First-principles data

When Bi$_{2}$O$_{6}$U (P$\bar{3}$m1) is calculated with DFT-LDA, the theoretical electronic band gap is 1.46 eV.
We ran HSE06@PBE on AlGaS$_{4}$Zn (I$\bar{4}$) (external pressure of 2 GPa) and found that its theoretical electronic band gap is 4.15 eV.
When Ag$_{2}$CdGeSTe$_{3}$ (P1) (P1 ordering, 50% unlike pairs) is calculated with r2SCAN meta-GGA, the theoretical electronic band gap is 0.20 eV.
When Sc$_{2}$Se$_{3}$ (Fddd) (uniaxial strain ε = -1.5% along [001]) is calculated with HSE06 hybrid DFT, the theoretical electronic band gap is 1.37 eV. In experiments on unstrained Sc2Se3 (Fddd), the band gap is 2.13 eV.
When ClF$_{6}$K (R$\bar{3}$m) ((11$\bar{2}$0) plane strained biaxially by +1.6%) is calculated with HSE06 hybrid DFT, the theoretical electronic band gap is 4.46 eV.
We ran TASK on Cu2MnSiSe4 (Pmn21) and found that its theoretical electronic band gap is 1.40 eV.
When Ti2SnPtS8 (P3m1) (-0.8% biaxial strain in the (0001) plane) is calculated with DFT-LDA (remark: doubtful: the gap is so narrow that the bands may be crossed or inverted), the theoretical electronic band gap is 0.11 eV.
We ran DFT-LDA on AsCa$_{3}$Hg$_{2}$P$_{3}$ (Cm) and found that its theoretical electronic band gap is 0.00 eV.
When Ga$_{6}$NP$_{5}$ (P3m1) ((0001) plane strained biaxially by -1%) is calculated with HSE06 hybrid DFT, the theoretical electronic band gap is 0.39 eV.
We ran PBEsol+D3 on Bi$_{7}$SbSe$_{12}$ (Pm) and found that its theoretical electronic band gap is 0.96 eV.
We ran HSE06 hybrid DFT on Ba2CrNbO6 (Fm-3m) (+1.6% uniaxial strain along [111]) (remark: not the ground state) and found that its theoretical electronic band gap is 3.28 eV.
When B11 AgTi (P4/nmm) (+1.6% [110] uniaxial strain, lateral dimensions fixed) is calculated with HLE17, the theoretical electronic band gap is 0.00 eV.